First-principles data

At the HSE level, half-Heusler TiPtGe [F-43m] (+3% biaxial strain in the (110) plane, other dimensions held) shows a computed band gap of 1.39 eV.
According to GGA-PBEsol, AuNiSn [P4/nmm, no. 129] has a room-temperature resistivity of 15.3 μΩ·cm.
According to GGA-PBEsol, AuCuSb2Se4 [I-4, no. 82] (remark: without LO-TO splitting) has a maximum zone-center phonon frequency (no LO-TO splitting) of 182 cm^-1.
According to mBEEF, β1-Cu3Al [Fm-3m] has a density of states N(E) averaged over approximately EF ± 0.2 eV of 0.254 states/eV per atom and an average band velocity magnitude at EF of 12.31 10⁵ m/s.
According to DFT-LDA, HfPd5 [Cmmm, no. 65] (remark: doubtful: it includes the strain energy of another functional's geometry) has a ΔEf of -0.64 eV atom⁻¹.
According to r²SCAN, zinc(II) oxide (ZnO) [R3m, no. 160] has a ρ_calc of 5.724 g/cm3, an average distance from each atom to its closest neighbor of 1.971 Å, an a-axis lattice constant of 3.229 Å, a unit cell dimension c of 23.53 Å and an avg. NN distance at the Zn site (4 neighbors) of 1.972 Å. In the lab, ZnO (P63mc) shows a density of 5.6 g/cm³ (pigment).
According to r²SCAN+rVV10, IrAgCuAl [F-43m, no. 216] (in the IrPdCuAl lattice) has a density of states N(E) averaged over approximately EF ± 0.2 eV of 0.323 states/eV per atom and an average band velocity magnitude at EF of 8.036 10⁵ m/s.
At the r²SCAN level, PtAu2Zn [I-4m2] shows a density of states N(E) averaged over approximately EF ± 0.2 eV of 0.231 states/eV per atom, an average band velocity magnitude at EF of 11.21 10⁵ m/s, a directionally averaged bare plasma frequency of 6.976 eV, a Drude ħω_p (ab-plane component) of 6.122 eV, a c-axis Drude plasma frequency of 8.427 eV and an orientationally averaged ρλ figure of merit of 11.54 10⁻¹⁶ Ω m².